First-principles data

Within r2SCAN, W5Mo6Cr (Immm) is found to have an electronic density of states N(E_F) with SO coupling of 0.48 per eV per atom.

orthorhombic MgScHf2N4 (No. 74) was studied in r2SCAN, where its electronic density of states N(E_F) with SO coupling equals 0.14 per eV per atom and its cohesive energy E_c including the spin-orbit interaction equals 6.50 eV atom⁻¹.

Within r2SCAN, monoclinic In2GaSn3 (No. 12) is found to have an electronic density of states N(E_F) with SO coupling of 0.45 per eV per atom.

Within r2SCAN, Sc6AuAl3 (P21/m) is found to have an electronic density of states N(E_F) with SO coupling of 0.67 per eV per atom.

Within r2SCAN, tetragonal LaWN3 (No. 99) is found to have an electronic density of states N(E_F) with SO coupling of 0.06 per eV per atom and a cohesive energy E_c including the spin-orbit interaction of 6.35 eV atom⁻¹.

orthorhombic TaNb5 (No. 65) was studied in r2SCAN, where its electronic density of states N(E_F) with SO coupling equals 1.42 per eV per atom and its cohesive energy E_c including the spin-orbit interaction equals 6.55 eV atom⁻¹.

Within r2SCAN, Ta5Ga2Ge (I4/mcm) is found to have an electronic density of states N(E_F) with SO coupling of 0.61 per eV per atom.

CaAuZn3 (Cmcm) was studied in r2SCAN, where its electronic density of states N(E_F) with SO coupling equals 0.42 per eV per atom.

Within r2SCAN, orthorhombic La3Pt2Al9 (No. 71) is found to have an electronic density of states N(E_F) with SO coupling of 0.40 per eV per atom and a cohesive energy E_c including the spin-orbit interaction of 4.60 eV atom⁻¹.

orthorhombic Sr6Bi3O (No. 36) was studied in r²SCAN+rVV10, where its electronic density of states N(E_F) with SO coupling equals 0.41 per eV per atom.

orthorhombic Sr3Pt4Al4 (No. 63) was studied in r2SCAN, where its electronic density of states N(E_F) with SO coupling equals 0.43 per eV per atom.

Within r2SCAN, cubic MgHfRhIr (No. 216) is found to have an electronic density of states N(E_F) with SO coupling of 0.11 per eV per atom and a cohesive energy E_c including the spin-orbit interaction of 5.76 eV atom⁻¹.